Simulation summary

[DFT-r2SCAN] c-Si, (Sn_Si + C_i) complex, charge +1, Cs symmetry, local vibrational mode: the 2nd highest of 2: ω_harm = 794 cm^-1, harmonic mode frequency ω (64-site supercell, Brillouin zone sampled at one point) = 812 cm^-1, harmonic LVM frequency (defect carbon as ¹³C instead of ¹²C) = 772 cm^-1, harmonic LVM frequency ω with one ³⁰Si instead of ²⁸Si at a distance of 1.78 Å from the defect C atom = 789 cm^-1
[rev-vdW-DF2] a-SiO2 surface at a coverage of 4.1 OH/nm², band of the C-H stretch of CH3 bonded to C (one mode per cell) at the reacting site before the step O-H* + O-Hf(NEtMe)3* → (O)2Hf(NEtMe)2* + HNEtMe (earlier: Hf(NEtMe)4 binds at O-H and loses NEtMe as HNEtMe), 1.5 nm² supercell (remark: such values missed their lab check in r2SCAN+rVV10; one small patch, and a learned potential made the glass): harmonic vibrational wavenumber ν̃ = 2996 cm^-1